orthorhombic ScZnVO4 (Imma, no. 74), S_O center (next to 2 Sc, 1 V and 1 Zn), 1 in 16; PBEsol; D(E) averaged from about 0.4 eV below to about 0.4 eV above EF 0.323 states/eV per atom; spin polarization near the Fermi level 92.13 %; net spin magnetisation per cell 7.993 Bohr magnetons; max. atomic spin moment ms 1.603 Bohr magnetons
hexagonal Sc3RuRh2Ga3 (P-62m, no. 189); PET-OMat-S (machine-learned potential); single-crystal elastic constant C44 45.51 GPa; νH 0.361; polycrystalline longitudinal sound velocity 4.812 km s⁻¹; vt (polycrystal) 2.247 km s⁻¹; Debye temperature from elastic constants 294.1 K
tetragonal Rh3Pt5 (I4/mmm, no. 139), V_Rh^{×} center (next to 10 Pt and 2 Rh), 32-atom cell, Rh-rich; PET-OMAD-S (machine-learned potential); E_form 1.04 eV
hexagonal Sr2PdCuAs2 (P-6m2, no. 187); HSE06 (remark: doubtful); D(E) averaged from about 0.4 eV below to about 0.4 eV above EF 0.200 states/eV per atom
cubic Ra2ZrSnO6 (Fm-3m, no. 225), V_Zr^{×} center, 40-atom cell; PBEsol (remark: doubtful); calculated largest energy gap near the Fermi level 3.659 eV
(11-20)-oriented hexagonal BaAuGe surface (P-6m2, no. 187), 11.1 Å film; BEEF-vdW (remark: doubtful: it includes the strain energy of another functional's geometry); surface energy 0.63 J m⁻²
(010)-oriented orthorhombic Ti2NbAl3 surface (Cmmm, no. 65), 11.9 Å film; r²SCAN; D(E) averaged from about 0.2 eV below to about 0.2 eV above EF 0.689 states/eV per atom
orthorhombic ZnGeN2 (Pna21, no. 33), Ag_Zn center, 1 in 8; r2SCAN+D3(BJ)-ATM; calculated largest energy gap near the Fermi level 1.574 eV; calculated HOMO-LUMO gap 0.000 eV; vs experimental value: undoped ZnGeN2 (orthorhombic, Pna21): band gap 3.3 eV